First-principles data

At the r2SCAN, harmonic level, Co₃Ca₂SrN₃ in Cmmm shows a r2SCAN frequency of the softest cell-doubling mode (imaginary shown as negative) of -182 cm⁻¹ and a softest unstable phonon frequency calculated with the r2SCAN functional (negative, or 0 if there is none) of -182 cm⁻¹. At the r2SCAN+rVV10, harmonic level, Y₂N in R-3m shows a r2SCAN frequency of the softest cell-doubling mode (imaginary shown as negative) of 41 cm⁻¹, a r2SCAN frequency of the highest-lying Γ phonon before the LO-TO correction of 384 cm⁻¹, a r2SCAN frequency of the lowest optical mode at Γ (negative values denote imaginary frequencies) of 137 cm⁻¹, a r²SCAN mean phonon frequency of 225 cm⁻¹, a vibrational zero-point energy at the r²SCAN level of 41.9 meV atom⁻¹ and a high-to-low edge ratio of the lowest-lying vibrational band gap at the r2SCAN level (1 if no gap opens) of 1.38. At the r2SCAN+rVV10, harmonic level, stannite ZnCu₂SiTe₄ shows a r2SCAN frequency of the softest cell-doubling mode (imaginary shown as negative) of 39 cm⁻¹, a r2SCAN frequency of the highest-lying Γ phonon before the LO-TO correction of 352 cm⁻¹, a r2SCAN frequency of the lowest optical mode at Γ (negative values denote imaginary frequencies) of 55 cm⁻¹, a r²SCAN mean phonon frequency of 149 cm⁻¹, a vibrational zero-point energy at the r²SCAN level of 27.7 meV atom⁻¹ and a high-to-low edge ratio of the lowest-lying vibrational band gap at the r2SCAN level (1 if no gap opens) of 1.71. At the r2SCAN+rVV10, harmonic level, Ag4CuI5 in C2/m shows a r2SCAN frequency of the softest cell-doubling mode (imaginary shown as negative) of 14 cm⁻¹, a r2SCAN frequency of the highest-lying Γ phonon before the LO-TO correction of 148 cm⁻¹, a r2SCAN frequency of the lowest optical mode at Γ (negative values denote imaginary frequencies) of 21 cm⁻¹, a r²SCAN mean phonon frequency of 79 cm⁻¹, a vibrational zero-point energy at the r²SCAN level of 14.6 meV atom⁻¹ and a high-to-low edge ratio of the lowest-lying vibrational band gap at the r2SCAN level (1 if no gap opens) of 1.05. According to r2SCAN+rVV10, harmonic, Al₂GaSb₃ in Cc has a r2SCAN frequency of the softest cell-doubling mode (imaginary shown as negative) of 42 cm⁻¹, a r2SCAN frequency of the highest-lying Γ phonon before the LO-TO correction of 324 cm⁻¹, a r2SCAN frequency of the lowest optical mode at Γ (negative values denote imaginary frequencies) of 48 cm⁻¹, a r²SCAN mean phonon frequency of 182 cm⁻¹, a vibrational zero-point energy at the r²SCAN level of 33.9 meV atom⁻¹ and a high-to-low edge ratio of the lowest-lying vibrational band gap at the r2SCAN level (1 if no gap opens) of 1.27.